Calculated properties

Compound	Symmetry	Method	Wavelength (dip in reflectance) [nm]	Reflectance (dip in reflectance) [%]
Y6In2BO	No. 225	DFT-r2SCAN	660	45